{"compound": "LiRhF4", "space_group": "Cmmm, orthorhombic", "system": "+2.4% uniaxial strain along [010], other dimensions held", "method": "PET-MAD-S 1.6 (machine-learned potential)", "remark": "without LO-TO splitting", "top zone-centre optical mode [cm^-1]": 560}
{"compound": "sphalerite ZnTe", "system": "at 6 GPa", "experiment": "ZnTe (zincblende, F-43m) at ambient pressure: band gap 2.28 eV (300 K)", "method": "WC", "calculated electronic band gap [eV]": 1.72}
{"compound": "Mg2In2Se5", "space_group": "P-3m1, trigonal", "method": "PBEsol+D3(BJ)", "remark": "doubtful: it includes the strain energy of another functional's geometry", "formation energy from the elements [eV per atom]": -0.81}
{"compound": "PbZn3SSe3", "space_group": "Pmm2", "method": "PBEsol", "remark": "without LO-TO splitting", "top zone-centre optical mode [cm^-1]": 285}
{"compound": "ordered CdS0.5Te0.5", "space_group": "I-42d, tetragonal", "method": "PET-OMAD-S (machine-learned potential)", "lowest optical-branch frequency at the BZ center (negative for an imaginary mode) [cm^-1]": 38.35}
{"compound": "TaW2Ru", "space_group": "F-43m, cubic", "method": "HSEsol", "DOS within ~0.2 eV of EF [states/eV per atom]": 0.526, "Fermi velocity averaged over the Fermi surface [10⁵ m/s]": 4.824}
{"compound": "YNi4Si", "space_group": "Cmmm, orthorhombic", "method": "r2SCAN", "formation energy from the elements [eV per atom]": -0.59}
{"compound": "Cs2SnHgI6", "space_group": "R-3, rhombohedral", "method": "HSEsol", "volume [Å3/atom]": 43.0}
{"compound": "ScZr2Si", "space_group": "I-4m2", "method": "PET-OMAD-S (machine-learned potential)", "lowest optical-branch frequency at the BZ center (negative for an imaginary mode) [cm^-1]": 128.4}
{"compound": "WGeO4", "space_group": "I4_1md, tetragonal", "method": "PBEsol", "DOS within ~0.4 eV of EF [states/eV per atom]": 0.426, "shear modulus (VRH average) [GPa]": 95.49, "Young's modulus (Voigt–Reuss–Hill average) [GPa]": 217.2, "max. Γ phonon freq. (computed cell) [cm^-1]": 767.7, "VRH Poisson's ratio": 0.137, "vL (polycrystal) [km/s]": 5.257}
{"compound": "ScRhAu4", "space_group": "C2/m, monoclinic", "method": "r2SCAN", "volume [Å3/atom]": 17.0}
{"compound": "CsNaS", "space_group": "P6_3/mmc, hexagonal", "method": "PET-OMAD-S (machine-learned potential)", "remark": "without LO-TO splitting", "top zone-centre optical mode [cm^-1]": 234}
{"compound": "N-phase NaNbO3", "method": "PET-OMAD-S (machine-learned potential)", "direction-averaged lattice contribution to the thermal conductivity at 300 K [W/(m K)]": 3.168, "lattice contribution to the thermal conductivity normal to the c axis at 300 K [W/(m K)]": 2.988, "κL along the c axis at 300 K [W/(m K)]": 3.528, "direction-averaged lattice contribution to the thermal conductivity at 300 K with every element isotopically pure [W/(m K)]": 3.169}
{"compound": "Y2NiZnSi2", "space_group": "Pmm2, orthorhombic", "system": "at 2.5 GPa", "method": "PET-OMat-S (machine-learned potential)", "remark": "without LO-TO splitting", "top zone-centre optical mode [cm^-1]": 368}
{"compound": "Li5AgCu4", "space_group": "Cmmm, orthorhombic", "method": "HISS", "DOS within ~0.2 eV of EF [states/eV per atom]": 0.260}
{"compound": "ZrSi4C5", "space_group": "I-4, tetragonal", "method": "WC", "calculated electronic band gap [eV]": 1.77}
{"compound": "Hf3TaCN3", "space_group": "Immm, orthorhombic", "method": "r2SCAN+SOC", "DOS within ~0.2 eV of EF [states/eV per atom]": 0.274}
{"compound": "Cs2SeF2Cl4", "space_group": "I4/mmm, tetragonal", "system": "+2.25% uniaxial strain along [110]", "method": "LDA", "volume [Å3/atom]": 24.2}
{"compound": "CoCuIn2", "space_group": "Imm2, orthorhombic", "method": "HSE06", "remark": "doubtful: the cell isn't fully relaxed", "DOS within ~0.2 eV of EF [states/eV per atom]": 0.228, "spin polarization ratio near the Fermi energy [%]": -2.48, "largest atomic spin magnetic moment [μ_B]": 1.969}
{"compound": "BaPdZn2Si", "space_group": "I4mm, tetragonal", "method": "HISS", "DOS within ~0.2 eV of EF [states/eV per atom]": 0.379}
{"compound": "BaAuZn2Ga", "space_group": "I4mm, tetragonal", "method": "MACE-MPA-0 (machine-learned potential)", "formation energy from the elements [eV per atom]": -0.42}
{"compound": "BeHg3S4", "space_group": "I-42m, tetragonal", "system": "+1% biaxial strain in the (001) plane", "method": "PET-OMAD-S (machine-learned potential)", "volume [Å3/atom]": 21.9}
{"compound": "K3Ta2BiO9", "space_group": "P-3m1, trigonal", "method": "r2SCAN", "remark": "doubtful: two programs disagree under PBEsol", "static relative permittivity": 44.9}
{"compound": "K2H2Te", "space_group": "C2/c, monoclinic", "method": "PBEsol+SOC", "remark": "without LO-TO splitting", "top zone-centre optical mode [cm^-1]": 4024}